compound; space group; system; functional; remark; result; lab value
MgSnN2 (magnesium tin nitride); I-42d, No. 122; T = 600 K; DFT (r2SCAN); -; "phononic part of the thermal conductivity 23 W m⁻¹ K⁻¹; phonon thermal conductivity of the isotopically pure crystal 24 W m⁻¹ K⁻¹; κ_lat (grain size 100 nm) 11 W m⁻¹ K⁻¹; thermal diffusivity of the lattice 8.4 mm²/s; isochoric heat capacity per unit volume 2.72 MJ/(m³ K); anharmonic phonon linewidth as a percentage of phonon frequency (weighted by heat capacity) 0.90"; -
In2CrF6; P-1, No. 2; -; hybrid DFT (HSE06); -; "electronic contribution to the dielectric constant 2.80; refraction index 1.67; birefringence 0.186; electronic zero-frequency reflectivity R(0) 0.064; electronic polarizability αe 12.3 Å³ per formula unit"; -
Na3P3O6N3H3·H2O; C2, No. 5; electron carriers; r2SCAN + SOC; -; "Seebeck coefficient S at T = 300 K and doping concentration 1e+18 cm⁻³ -411 μV/K; Seebeck coefficient S at T = 300 K and doping concentration 1e+19 cm⁻³ -220 μV/K; Seebeck coefficient S at T = 300 K and doping concentration 1e+20 cm⁻³ -72 μV/K"; -
Ba2SnS4; P21/c, No. 14; -; r2SCAN+rVV10 and r2SCAN; -; "frequency of the strongest IR mode 186 cm⁻¹; IR intensity of the most intense mode 220 km/mol; IR intensity summed over all modes 2148 km/mol; maximum polar-mode LO frequency ωLO 384 cm⁻¹"; -
1T-platinum(IV) sulfide; -; -; r2SCAN+rVV10; -; ΔEf -0.4 eV/atom; formation enthalpy = -26.64 kcal/mol (298 K)
Cu2MgO4; R3m, No. 160; T = 600 K; DFT (r2SCAN); -; "κ_lat (a axis) 6.1 W m⁻¹ K⁻¹; lattice thermal conductivity along the b axis 6.1 W m⁻¹ K⁻¹; κL,c 5.3 W m⁻¹ K⁻¹"; -
TmBi2O4Cl; P4/mmm, No. 123; positive charge carriers (holes); r2SCAN + SOC; -; "Seebeck coefficient S at T = 900 K and doping concentration 1e+18 cm⁻³ 760 μV/K; Seebeck coefficient S at T = 900 K and doping concentration 1e+19 cm⁻³ 562 μV/K; Seebeck coefficient S at T = 900 K and doping concentration 1e+20 cm⁻³ 366 μV/K; Seebeck coefficient S at T = 900 K and doping concentration 1e+21 cm⁻³ 186 μV/K"; -
LiFe(SeO3)2; I-42d; -; r2SCAN+U and HSE06; signs depend on the cell's orientation; "piezoelectric matrix element e14 (stress-charge form) -0.16 C m⁻²; piezoelectric matrix element e36 (stress-charge form) 0.04 C m⁻²"; -
TiTa2C3; Immm, No. 71; -; DFT (r2SCAN); -; "average linear thermal expansion coefficient at 100 K 2.8 ppm/°C; average linear thermal expansion coefficient at 200 K 4.6 ppm/°C; average linear thermal expansion coefficient at 300 K 5.8 ppm/°C; average linear thermal expansion coefficient at 400 K 6.4 ppm/°C; average linear thermal expansion coefficient at 500 K 6.8 ppm/°C; average linear thermal expansion coefficient at 700 K 7.2 ppm/°C"; -
ZnMo2O7; P21; -; DFT (r2SCAN); -; "highest longitudinal piezoelectric constant e 0.26 C m⁻²; largest longitudinal piezoelectric charge coefficient 9.2 pC/N; maximum shear piezoelectric coefficient d 13.5 pC/N; hydrostatic charge coefficient dh (absolute value) 20.8 pC/N; effective g33 along the optimum direction 139 mV m/N; maximum piezoelectric coupling k² for the thickness mode 3.9 %"; -
SrSc2Se4; Cmcm, No. 63; -; r2SCAN and r2SCAN+rVV10; -; maximum polar-mode LO frequency ωLO 311 cm⁻¹; -
CuBC4N4 (copper(I) tetracyanoborate); P-43m, No. 215; -; DFT (r2SCAN); -; εs 3; -